DFT results

| compound | symmetry | method | result | lab value |
|---|---|---|---|---|
| ZnPdRh2Sc4 | R-3m, rhombohedral | r2SCAN meta-GGA | reflectance at 450 nm 30 %; reflectance at 550 nm 42 %; reflectance at 633 nm 46 %; reflectance at 650 nm 47 % | - |
| Cu2LaBaSb2 | P-3m1, trigonal | r2SCAN+rVV10 | barium electric field gradient (V_zz) -4.62 ×10²¹ V/m²; asymmetry parameter η of the Ba EFG tensor 0.00; size of the Ba NMR quadrupolar coupling C_Q 26.4 MHz; highest ν_NQR(Ba) 13.2 MHz; lanthanum electric field gradient (V_zz) 0.44 ×10²¹ V/m²; asymmetry parameter η of the La EFG tensor 0.00 | - |
| IrFe4Ti | F-43m, cubic | r2SCAN meta-GGA | total magnetic moment per atom 1.70 μB/atom | - |
| C6H9BrN2O6P2 | P-1, triclinic | r2SCAN + SOC | spin-orbit-induced spin splitting in the valence band 0.00 meV; valence-band linear Rashba/Dresselhaus spin-splitting coefficient 0.00 eV Å; spin splitting of the conduction band 0.00 meV; k-linear conduction-band spin-splitting coefficient 0.00 eV Å | - |
| Ca5SrP4 | C2/m, monoclinic | r2SCAN+rVV10 | P 3p orbital occupancy per atom 5.0; P 3p-band center vs. VBM (occupied states) -1.91 eV | - |
| AgPt3Sr2Ge4 | P-4m2, tetragonal | r2SCAN meta-GGA | formation energy per atom -0.72 eV per atom | - |
| Li4NiCuGa2 | P-4m2 | r2SCAN meta-GGA | volume-normalized absorption cross section of a small nanosphere in water (400–700 nm) 32 μm²/μm³; volume-normalized absorption cross section of a small nanosphere in water (700–1350 nm) 2.8 μm²/μm³ | - |
| TiPaMnO6 | C2/c, monoclinic | r2SCAN+U shifted to the HSE06 gap | calculated offset of the absorption onset above the band gap 0.24 eV; direct optical absorption onset E_onset at 10 μm⁻¹ 3.29 eV; direct optical absorption coefficient α at λ = 589 nm 0.00 per μm; ideal solar conversion efficiency of a 0.5 micron thick PV cell without phonon-assisted absorption 8.1 % | - |
| CuRh2MgY4 | P4/mmm, tetragonal | r2SCAN meta-GGA | ρλ along the worst axis 13.9 ×10⁻¹⁶ Ω m² | - |
| Zr2IrAl8 | P4/mmm | r2SCAN meta-GGA | zirconium 4d density of states at the Fermi energy per eV per zirconium atom 0.64; iridium 5d density of states at the Fermi energy per eV per iridium atom 0.21; aluminum 3p density of states at the Fermi energy per eV per aluminum atom 0.19 | - |
| Ho2Te5 | Cmcm, orthorhombic | r2SCAN+rVV10 | free-carrier plasma frequency 5.66 eV; RMS Fermi velocity 14.9 ×10⁵ m/s; ρ_0 × λ 23.2 ×10⁻¹⁶ Ω m²; lowest plasma frequency ω_p 0.17 eV; largest principal plasma frequency 6.96 eV; figure of merit ρλ along the optimal transport axis 15.4 ×10⁻¹⁶ Ω m² | - |
| ZnMgBaSi2 | I-4m2, tetragonal | r2SCAN meta-GGA | volume-normalized absorption cross section of a small nanosphere in water (400–700 nm) 10 μm²/μm³; volume-normalized absorption cross section of a small nanosphere in water (700–1350 nm) 3.7 μm²/μm³ | - |
| Ga2ZnIr3 | P4/mmm, tetragonal | r2SCAN meta-GGA | volume-normalized absorption cross section of a small nanosphere in water (400–700 nm) 16 μm²/μm³; volume-normalized absorption cross section of a small nanosphere in water (700–1350 nm) 8.1 μm²/μm³ | - |
| Pt2NiZr | I4/mmm, tetragonal | r2SCAN meta-GGA | NN Pt–Pt separation 2.78 Å; nearest-neighbour bond length d(Zr–Ni) 2.78 Å | - |
| V2AuPdS4 | P-3m1, trigonal | r2SCAN meta-GGA | V-site μ_spin magnitude (incl. SOC) 0.45 μB; spin contribution to the total magnetic moment with SOC 0.00 μB per formula unit | - |
| selenium (Se) | C222_1, orthorhombic | r2SCAN+rVV10 | bulk modulus K 14 GPa | Se (phase not stated): bulk modulus 9.1 GPa (298 K, isothermal) |
| ZnCuPtBa | R3m, rhombohedral | r2SCAN meta-GGA | ρλ along the worst axis 40.4 ×10⁻¹⁶ Ω m² | - |
| Pt3Pd4Nb4 | C2/m, monoclinic | r2SCAN meta-GGA | Nb 4d orbital occupancy per atom 4.2; centroid of the occupied Nb 4d PDOS (E_F = 0) -2.53 eV; Pd 4d orbital occupancy per atom 9.2; centroid of the occupied Pd 4d PDOS (E_F = 0) -3.52 eV; Pt 5d orbital occupancy per atom 8.8; centroid of the occupied Pt 5d PDOS (E_F = 0) -3.76 eV | - |
| GaRh2Y2 | C2/c, monoclinic | r2SCAN meta-GGA | real permittivity ε′ at 633 nm -0.12; absorptive part ε_2 of the complex permittivity for 633 nm light 18 | - |
| La3SbP | Pnma, orthorhombic | r2SCAN+rVV10 | total magnetic moment per atom 0.18 μB/atom | - |
| Sr4PtAu3 | Pmm2 | r2SCAN meta-GGA | formation energy per atom -0.84 eV per atom | - |
| LaBa2LiTe4 | P2/m, monoclinic | HSE06 hybrid DFT | calculated band gap E_g 1.55 eV | - |
| ZnRh4Hf2Mg | R-3m, rhombohedral | r2SCAN meta-GGA | free-carrier plasma frequency 2.82 eV; RMS Fermi velocity 5.21 ×10⁵ m/s; ρ_0 × λ 34.9 ×10⁻¹⁶ Ω m²; lowest plasma frequency ω_p 2.81 eV; largest principal plasma frequency 2.83 eV; figure of merit ρλ along the optimal transport axis 34.7 ×10⁻¹⁶ Ω m² | - |
| Ba3Si2P4 | C2/c, monoclinic | r2SCAN+rVV10 | m_h at 2° to [100] 0.95 m₀; hole effective mass at 2° from the normal to the ab plane 1.8 m₀; effective hole mass parallel to b 1.9 m₀ | - |